DFT results

Task: estimate the r2SCAN on r2SCAN+rVV10 geometries result for hexagonal 2H-WSe2 (P63/mmc) with W sites 4.17% occupied by V (6.7×10²⁰ dopants/cm³) (bulk layered host at its undoped r2SCAN+rVV10 lattice constants, regularly spaced neutral dopants, without spin-orbit effects) (remark: not checked against measurements).
Answer: free-hole density normalized to the dopant density (p/N_dop) 1

Q: What does HSE06 on r2SCAN geometries give for Ca-substituted GaAs (F-43m, 3.12% Ca occupancy on the Ga site, 6.9×10²⁰ cm⁻³) (periodic neutral impurities, r2SCAN lattice of the undoped host, spin-orbit coupling neglected) (remark: not checked against measurements)?
A: The free-hole density normalized to the dopant density (p/N_dop) is 1 and the computed band gap Eg of the undoped host is 1.304 eV.

Task: estimate the LAK on r2SCAN geometries result for CdTe (F-43m) with Na on 6.25% of the Cd sites (9.0×10²⁰ cm⁻³) (periodic array of neutral dopants, at the undoped r2SCAN+rVV10 lattice, no spin-orbit coupling) (remark: not checked against measurements).
Answer: free-hole density normalized to the dopant density (p/N_dop) 1

Q: What does r²SCAN give for GaAlAs2 (P-4m2) with Be on 6.25% of the Al sites (6.8×10²⁰ cm⁻³) (ordered alloy, periodic array of neutral dopants, at the undoped r2SCAN lattice, no spin-orbit coupling) (remark: not checked against measurements)?
A: The free-hole density normalized to the dopant density (p/N_dop) is 1.

Task: estimate the TASK on r2SCAN geometries result for ZnSe (F-43m) with Li on 3.12% of the Zn sites (6.9×10²⁰ cm⁻³) (periodic array of neutral dopants, at the undoped r2SCAN lattice, no spin-orbit coupling) (remark: not checked against measurements).
Answer: free-hole density normalized to the dopant density (p/N_dop) 1